DFT results

[PBEsol on r2SCAN+rVV10 geometries] freestanding rutile-type TiO2 (P42/mnm) nanosheet with (110) faces and a thickness of 4 cation layers, 2×1 cell, with 2 HCl taken up on each face per 38 Å² cell (remark: not checked against measurements; these methods wrongly put other TiO2 phases below rutile): relative energy (bulk P42/mnm rutile plus free HCl at 0 K taken as zero) = -61.3 meV per cation